DFT results

[PET-OMAD-S (machine-learned potential)] Br3Cl3Cs2Ge2 (Cm), applied [001]–[010] shear of +1.5%: E(ε) − E(0) = 0.111 meV/atom, σ_shear = 0.086 GPa
[PBE+D3(BJ)] In2O (Pn-3m), 2 GPa: density of electronic states g(E) within roughly 0.2 eV on either side of the Fermi level = 0.510 states/eV per atom
[SevenNet-0 (machine-learned potential)] MoMnO4 (Cmmm) (remark: doubtful: it relaxed to a cell whose proportions differ from the given one's by over 8%): bulk modulus B = 115 GPa
[GGA-PBE] Ag2GaInTe4 (Aem2): average volume per atom = 34 A^3/atom